With r2SCAN-D4//ωB97X-D3(BJ), we obtain for the gas-phase dissociative ionization e⁻ + Al(vinyl)Cl → AlCl⁺ + C2H3 + 2 e⁻ (remark: not checked against measurements) a thermodynamic threshold (T = 0 K) of 10.89 eV.

Calculations on the gas-phase dissociative ionization e⁻ + GaMe(SH) → GaMe⁺ + SH + 2 e⁻ with CCSD(T)//ωB97X-D3(BJ) (remark: not checked against measurements) yield a thermodynamic threshold (T = 0 K) of 9.87 eV.